DFT results

TaTi₂W₂ (I4/mmm) was studied in HSE06, where its density of electronic states g(E) within roughly 0.2 eV on either side of the Fermi level equals 1.032 states/eV per atom.

Within MS-PBEl, ScTiP (P4/nmm) is found to have a density of electronic states g(E) within roughly 0.2 eV on either side of the Fermi level of 0.869 states/eV per atom.

CdSc₂ (P6₃/mmc) was studied in HSE06, where its density of electronic states g(E) within roughly 0.2 eV on either side of the Fermi level equals 0.231 states/eV per atom, its G_VRH equals 49.29 GPa, its aggregate Young's modulus Y (VRH) equals 119.2 GPa, its second-order elastic constant C11 equals 135.0 GPa, its second-order elastic constant C12 equals 50.15 GPa and its second-order elastic constant C13 equals 25.90 GPa.

Cu₂Pd₃W (P4/mmm) was studied in rVV10, where its density of electronic states g(E) within roughly 0.2 eV on either side of the Fermi level equals 0.628 states/eV per atom.

AlZn (Cm) was studied in PBEsol, where its density of electronic states g(E) within roughly 0.2 eV on either side of the Fermi level equals 0.314 states/eV per atom, its Drude ħω_p (rms average over x, y and z) equals 10.30 eV and its direction-averaged ρλ equals 6.950 10⁻¹⁶ Ω m².

C₂NbTa₂Ti (Pm) was studied in TM, where its density of electronic states g(E) within roughly 0.2 eV on either side of the Fermi level equals 0.650 states/eV per atom.

MgGePAs (R3m) was studied in HSE06, where its density of electronic states g(E) within roughly 0.2 eV on either side of the Fermi level equals 0.054 states/eV per atom.

Within HSE06, SbTaY (P4/nmm) (on the lattice of YHfSb) is found to have a density of electronic states g(E) within roughly 0.2 eV on either side of the Fermi level of 0.512 states/eV per atom.

Within HSE06, Au₂BaCaMg (I4̄m2) is found to have a density of electronic states g(E) within roughly 0.2 eV on either side of the Fermi level of 0.528 states/eV per atom.

Within LDA, TaMoPtNi (Pmmm) is found to have a density of electronic states g(E) within roughly 0.2 eV on either side of the Fermi level of 0.739 states/eV per atom and an average vF of 3.941 10⁵ m/s.

HfSe₄Sn (C2/m) (on the lattice of HfSnS4) was studied in PBEsol, where its density of electronic states g(E) within roughly 0.2 eV on either side of the Fermi level equals 0.222 states/eV per atom.

Within PBEsol, Cu₃HfTi₂ (P3̄m1) (on the lattice of HfTi2Zn3) is found to have a density of electronic states g(E) within roughly 0.2 eV on either side of the Fermi level of 0.908 states/eV per atom, a spin polarization near the Fermi level of 16.81 % and a maximum site-projected spin moment of 0.768 Bohr magnetons.

Within r2SCAN, Cu3Au-type Ni₃Sn is found to have a density of electronic states g(E) within roughly 0.2 eV on either side of the Fermi level of 0.668 states/eV per atom, an average vF of 1.505 10⁵ m/s and a direction-averaged ρλ of 28.44 10⁻¹⁶ Ω m².

Co₃Si (Fm3̄m) was studied in r2SCAN+rVV10, where its density of electronic states g(E) within roughly 0.2 eV on either side of the Fermi level equals 0.694 states/eV per atom, its average vF equals 3.607 10⁵ m/s, its spin polarization near the Fermi level equals -52.17 % and its maximum site-projected spin moment equals 1.739 Bohr magnetons.

CoFeGaV (F4̄3m) (-0.8% biaxial strain in the (001) plane) was studied in r2SCAN, where its density of electronic states g(E) within roughly 0.2 eV on either side of the Fermi level equals 0.601 states/eV per atom, its average vF equals 1.958 10⁵ m/s, its spin polarization near the Fermi level equals 65.78 %, its maximum site-projected spin moment equals 1.065 Bohr magnetons, its E_strained − E_unstrained equals 0.738 meV atom⁻¹ and its avg. in-plane stress (+ = tension) equals -1.291 GPa.

Co₃IrTa₂ (R3̄m) was studied in PBEsol, where its density of electronic states g(E) within roughly 0.2 eV on either side of the Fermi level equals 1.332 states/eV per atom, its spin polarization near the Fermi level equals -21.95 %, its G_VRH equals 131.8 GPa, its aggregate Young's modulus Y (VRH) equals 341.5 GPa, its second-order elastic constant C11 equals 484.5 GPa and its second-order elastic constant C12 equals 188.5 GPa.

AgCu₂I₄ (P4̄2m) (+2.4% biaxial strain in the (001) plane, other dimensions held) was studied in GFN1-xTB (tight binding), where its density of electronic states g(E) within roughly 0.2 eV on either side of the Fermi level equals 1.363 states/eV per atom, its E_strained − E_unstrained equals 5.977 meV atom⁻¹ and its avg. in-plane stress (+ = tension) equals 1.055 GPa.

Rh₃Sn (P6₃/mmc) was studied in vdW-DF3-opt2, where its density of electronic states g(E) within roughly 0.2 eV on either side of the Fermi level equals 0.843 states/eV per atom.

Within MS-PBEl, PdNi2Ga (P4/mmm) (+1.6% biaxial strain in the (110) plane) is found to have a density of electronic states g(E) within roughly 0.2 eV on either side of the Fermi level of 0.520 states/eV per atom, an average vF of 3.205 10⁵ m/s, a spin polarization near the Fermi level of -59.98 %, a maximum site-projected spin moment of 0.512 Bohr magnetons, an E_strained − E_unstrained of 6.007 meV atom⁻¹ and an avg. in-plane stress (+ = tension) of 5.044 GPa.

C₄HfMoSi₂ (P3m1) (+1% biaxial strain in the (0001) plane) was studied in r2SCAN+SOC (remark: doubtful: the average over energy may be far from the value at the Fermi level itself, and can even change the other way), where its density of electronic states g(E) within roughly 0.2 eV on either side of the Fermi level equals 0.309 states/eV per atom.

Within rSCAN, Cu₂LaSi (R3̄m) is found to have a density of electronic states g(E) within roughly 0.2 eV on either side of the Fermi level of 0.566 states/eV per atom and an average vF of 4.904 10⁵ m/s.

Within LDA (VWN), Hf₂NSn (P6₃/mmc) (on the lattice of Hf2GeN) is found to have a density of electronic states g(E) within roughly 0.2 eV on either side of the Fermi level of 0.395 states/eV per atom.

HfIn₃N₄ (Pm3̄m) (-0.8% biaxial strain in the (110) plane) was studied in PBEsol, where its density of electronic states g(E) within roughly 0.2 eV on either side of the Fermi level equals 0.260 states/eV per atom, its E_strained − E_unstrained equals 1.407 meV atom⁻¹ and its avg. in-plane stress (+ = tension) equals -2.202 GPa.

PTiV (P6̄2m) was studied in vdW-DF, where its density of electronic states g(E) within roughly 0.2 eV on either side of the Fermi level equals 1.261 states/eV per atom.

Within r2SCAN+rVV10, CHf₂N₄W₃ (P3m1) is found to have a density of electronic states g(E) within roughly 0.2 eV on either side of the Fermi level of 0.346 states/eV per atom.

Within r2SCAN-L, Pt₈Ti (I4/mmm) is found to have a density of electronic states g(E) within roughly 0.2 eV on either side of the Fermi level of 0.955 states/eV per atom.

As₂La₂O₂PdZn (P4̄m2) was studied in r2SCAN, where its density of electronic states g(E) within roughly 0.2 eV on either side of the Fermi level equals 0.442 states/eV per atom.

Within r2SCAN, GeTa (I4₁md) (on the lattice of TaP) is found to have a density of electronic states g(E) within roughly 0.2 eV on either side of the Fermi level of 0.748 states/eV per atom and an average vF of 2.582 10⁵ m/s.

AuGaZn₂ (P4/mmm) was studied in vdW-DF3-opt1, where its density of electronic states g(E) within roughly 0.2 eV on either side of the Fermi level equals 0.283 states/eV per atom.

Cu₇Ge (Fm3̄m) (+2.25% shear strain between [110] and [001]) was studied in optB88-vdW, where its density of electronic states g(E) within roughly 0.2 eV on either side of the Fermi level equals 0.268 states/eV per atom, its E_strained − E_unstrained equals 1.377 meV atom⁻¹ and its shear component of the stress tensor equals 1.611 GPa.

Within PBEsol, Y2ScMg (P4mm) is found to have a density of electronic states g(E) within roughly 0.2 eV on either side of the Fermi level of 1.464 states/eV per atom, an average vF of 2.101 10⁵ m/s, a G_VRH of 18.64 GPa, an aggregate Young's modulus Y (VRH) of 49.02 GPa, a second-order elastic constant C11 of 69.46 GPa and a second-order elastic constant C12 of 23.37 GPa.

Se₃SnTeZr (P3m1) (on the lattice of ZrPtSe3Te) was studied in r2SCAN+rVV10, where its density of electronic states g(E) within roughly 0.2 eV on either side of the Fermi level equals 0.189 states/eV per atom.